Calculated properties

Task: estimate the DFT-LDA result for B2 ruthenium monosilicide (remark: doubtful: it includes the strain energy of another functional's geometry).
Answer: relative energy E_rel (reference: P213 structure) -8.70 meV/atom

Task: estimate the MACE-MPA-0 (machine-learned potential) result for manganese silicide (space group P63/mmc, #194).
Answer: relative energy E_rel (reference: P213 structure) 760.8 meV/atom

Task: estimate the MACE-MPA-0 (machine-learned potential) result for nickel monosilicide (space group P63/mmc, #194) (started as NiAs type).
Answer: relative energy E_rel (reference: P213 structure) 62.41 meV/atom

Task: estimate the DFT (PBE) result for cobalt monosilicide (space group Fm-3m, #225) (remark: doubtful: it includes the strain energy of another functional's geometry).
Answer: relative energy E_rel (reference: P213 structure) 708.9 meV/atom